{"formula": "cubic Pt7Ge", "sg": "Fm-3m, #225", "xc": "DFT (LDA)", "computed energy gap [eV]": 0.00}